Task: estimate the r2SCAN result for tetragonal copper(II) gallate (I41/amd, No. 141).
Answer: atomic volume 10 Å^3/atom

Task: estimate the r2SCAN result for TiPd2Cu (I4/mmm).
Answer: Fermi-level density of states 0.46 per eV per atom

Q: What does r2SCAN+rVV10 give for monoclinic Ba2GeSe4 (P21/m, No. 11)?
A: The compression modulus is 31 GPa.

Q: What does r2SCAN give for tetragonal NiIrPt6 (I4/mmm, No. 139)?
A: The unscreened Drude plasma energy is 5.49 eV, the minimum unscreened plasma energy over polarizations is 4.62 eV, the Q_LSP (−ε′/ε″) at 633 nm is 0.83, the solar absorptance αs (opaque) is 22 %, the VLT (10 nm film) is 15 % and the spectral extent of optical hyperbolicity is 0.00 eV.

Task: estimate the r2SCAN result for tetragonal SnSb4O12 (I4/mmm, No. 139).
Answer: me* (∥ ab) 0.35 mₑ and electron m* (∥ c) 0.29 mₑ

Q: What does r2SCAN give for trigonal Sr3Al2SbO9 (P-3m1, No. 164)?
A: The zz component of the Al electric-field-gradient tensor in its principal axis system is 0.06 ×10²¹ V/m², the asymmetry parameter of the electric field gradient at Al is 0.00, the size of the Al NMR quadrupolar coupling CQ is 0.222 MHz, the highest-frequency Al NQR line is 0.067 MHz, the zz component of the Sb electric-field-gradient tensor in its principal axis system is -0.62 ×10²¹ V/m² and the asymmetry parameter of the electric field gradient at Sb is 0.00.

Task: estimate the r2SCAN+rVV10 shifted to the HSE06 gap result for K3GaBi2 (Ibam).
Answer: static refractive index n(0) 3.20, clamped-ion dielectric permittivity ε(∞) 10.2, index of refraction at 589 nm 3.33, long-wavelength birefringence 0.288, Δn at 589 nm 0.937 and direct optical absorption onset E_onset at 1 μm⁻¹ 0.75 eV

Q: What does r2SCAN give for tetragonal Sr2AuZn4Al3 (P-4m2, No. 115)?
A: The theoretical energy gap including spin-orbit interaction is 0.00 eV.

Q: What does r2SCAN+rVV10 shifted to the HSE06 gap give for monoclinic C3H6N7NaO2 (C2/c, No. 15)?
A: The direct optical absorption onset E_onset at 1 μm⁻¹ is 5.52 eV, the theoretical offset of the absorption onset above the band gap is 0.00 eV, the direct optical absorption onset E_onset at 10 μm⁻¹ is 5.55 eV, the α_direct at λ = 589 nm is 0.00 per μm and the limiting efficiency of a 0.5-micrometre-thick solar cell based on the direct absorption spectrum is 0.0 %.

Q: What does r2SCAN+rVV10 give for Tl2NdTbS4 (P2/m) (remark: 4f levels left out)?
A: The energy above the ground-state hull is 4 meV atom⁻¹, the crystallographic density Dx is 6.51 g/cm³ and the ΔEf with SOC is -1.668 eV per atom.

Q: What does r2SCAN+rVV10 give for RhVTe4 (Cm)?
A: The ρ × λ (worst axis) is 98.0 ×10⁻¹⁶ Ω m².

Task: estimate the r2SCAN result for orthorhombic Ba2Pd (Pnma, No. 62).
Answer: volume-specific absorption cross-section σ_abs/V of a small sphere in H₂O (400–700 nm) 23 μm²/μm³ and volume-specific absorption cross-section σ_abs/V of a small sphere in H₂O (700–1350 nm) 10 μm²/μm³

Q: What does r2SCAN give for orthorhombic Y2Ga3 (Fdd2, No. 43) (remark: metallic, and in good metals electrons carry most of the heat)?
A: The K/μ is 1.67, the longitudinal sound velocity is 4.83 km s⁻¹, the shear-wave speed cs is 2.79 km s⁻¹, the average elastic wave velocity vm is 3.10 km s⁻¹, the Debye temperature is 332 K and the minimum phonon thermal conductivity is 0.75 W/m-K.

Task: estimate the r2SCAN+U result for trigonal BaMn(PO4)2 (P-3, No. 147).
Answer: compression modulus 64 GPa

Q: What does r2SCAN+rVV10 give for Bi3O2S3 (I4/mmm)?
A: The ab-plane hole mass is 0.72 mₑ.

Task: estimate the r2SCAN result for orthorhombic HfFeSi2 (Pnma, No. 62).
Answer: formation energy -0.5 eV per atom